| Crystal | Space group | System | Theory | Remark | Result |
|---|---|---|---|---|---|
| CuCd2GaS4 | Cm | Ge substituting for Ga, 1 in 4 | r2SCAN | - | calculated gap between filled and empty levels 0.000 eV |
| Cu3La3Mg3As2P4 | Cm, #8 | - | vdW-DF2 | doubtful: it includes the strain energy of another functional's geometry | energy of mixing from MgLaCuP2 and MgLaCuAs2 in the P3m1 structure 2.471 meV/atom |
| Y5CaSe6 | C2/m, #12 | - | r2SCAN | - | density of states within about 0.4 eV of the Fermi level 0.425 states/eV per atom |
| Al4Ga2P3As3 | P3m1, #156 | Hg dopant on an Al site (site 4 of 4), 1 out of 16 | PBEsol+D3(BJ) | doubtful: the moment doesn't fit the electron count, so bands are partly filled on this k-mesh | calculated widest gap near the Fermi level 1.050 eV; calculated gap between filled and empty levels 0.000 eV |
| Ga2InAsSb2 | Imm2, #44 | Si dopant on an As site, 20% Si doping | r2SCAN | - | lattice constant a 4.318 Å; lattice constant b 12.91 Å; lattice constant c 6.142 Å; mean distance from the doped site to its 4 nearest neighbours 2.483 Å; change in volume per atom -0.355 % |
| Au8Pd2Y | C2/m, #12 | (100) slab, 7.2 Å thick film | WC | - | work function 4.74 eV |
| Mg2HgCd3O6 | P1, #1 | - | PBEsol | - | mean electron effective mass 0.14 m_e |
| Hf2Ni2Ga | P4/mbm | - | r2SCAN | - | volume 15.7 Å³/atom |
| ScBiTe3 | R3m | sheet, 1 layer | rVV10 | - | cleavage energy 0.46 J/m2 |
| Pd4Te | Fdd2, #43 | (100) slab, 9.6 Å thick film | r2SCAN | - | work function 4.76 eV |
| CuGa2PSeS | C2221 | - | PBEsol | - | longitudinal speed of sound in a polycrystal 5.253 km/s; transverse speed of sound in a polycrystal 2.842 km/s; elastic Debye temperature 348.4 K |
| Cu2Ge3O8 | C2/m, #12 | (100) slab, 9.6 Å thick film | HSE06 | not the ground state | surface energy 0.55 J/m2 |
| Rh3Pu | Pm-3m, #221 | (111) slab, 9.1 Å thick film | HSE06 | - | density of states within about 0.2 eV of the Fermi level 0.921 states/eV per atom |
| Sc3LaO6 | R3, #146 | - | r2SCAN | - | bulk modulus 160 GPa |
| NiAg2Cu2Ir2 | Cm | - | PBEsol | - | formation energy 0.35 eV/atom |
| Ru2NdGe2 | I4/mmm, #139 | (100) slab, 8.4 Å thick film | r2SCAN | - | density of states within about 0.2 eV of the Fermi level 0.835 states/eV per atom |
| AlZnCa6 | I4/mmm, #139 | (100) slab, 5.3 Å thick film | HSEsol | doubtful: it includes the strain energy of another functional's geometry | surface energy 0.58 J/m2 |
| γ-MoCuO4 | - | - | r²SCAN0 | - | calculated widest gap near the Fermi level 4.311 eV; calculated gap between filled and empty levels 4.311 eV; largest spin moment on one atom 0.811 μB |
| Ti8C6SbAs | P2/m, #10 | - | SCAN+rVV10 | doubtful: the reference from which the result counts may be unsound | energy of mixing from Ti4C3As and Ti4C3Sb in the R-3m structure 12.01 meV/atom |
| Ba4SSe3 | R-3m, #166 | - | HSE06 | - | lattice constant a 4.650 Å; lattice constant c 45.59 Å; density 4.774 g/cm³; mean distance to the nearest neighbour 3.280 Å; shortest distance between two atoms 3.236 Å |
| GaRu4Sc5 | P4/mmm, #123 | (101) slab, 9.4 Å thick film | r2SCAN | - | work function 3.62 eV |
| Al6MoZr | P4/mmm, #123 | neutral O at an interstitial site, 32-site supercell, all Δμ = 0 relative to the elemental phases | r2SCAN | - | formation energy -1.76 eV |
| D019 Co3W | P63/mmc, #194 | Sn dopant on a Co site, 1 out of 18 | r²SCAN+rVV10 | - | density of states within about 0.4 eV of the Fermi level 0.641 states/eV per atom; spin polarisation near the Fermi level 8.94 %; net spin moment of the cell 9.004 μB; largest spin moment on one atom 1.077 μB |
| GaNi8Pt2 | C2/m, #12 | - | MACE-MPA-0 (machine-learned potential) | without LO-TO splitting | highest zone-center phonon frequency 235 cm-1 |
| Al2ZnTa | P4/mmm, #123 | - | r2SCAN | - | lattice constant a 3.972 Å; lattice constant c 3.862 Å |
| ZnRuSc4 | P4/mmm, #123 | - | SevenNet-0 (machine-learned potential) | doubtful: it relaxed to a cell whose proportions differ from the given one's by over 8% | formation energy -0.35 eV/atom |
| CrRbS2O8 | P-3, #147 | H dopant on an O site (4-fold site), 1 out of 24 | r2SCAN | - | net spin moment of the cell 10 μB; largest spin moment on one atom 2.842 μB |
| GaZn3Pt4 | Fmmm, #69 | - | r2SCAN | - | volume 14.3 Å³/atom |
| AgZr4Hf | P4/mmm, #123 | (110) slab, 8.8 Å thick film | HSE06 | doubtful: it includes the strain energy of another functional's geometry | surface energy 1.66 J/m2 |
| Ru2PtGa3 | - | (010) film, about 13 Å thick ({110} on the underlying cubic axes) | rMS-RPBEl | - | work function 4.59 eV |
| PdAl | P213 | Ir substituting for Al, 1 in 16 | HSE06 | - | density of states within about 0.4 eV of the Fermi level 0.314 states/eV per atom |
| Al8Mo2Ti | Cm, #8 | neutral vacancy on the Mo sublattice (next to 11 Al and 1 Ti), 33-site supercell | MGGAC | - | density of states within about 0.4 eV of the Fermi level 0.365 states/eV per atom |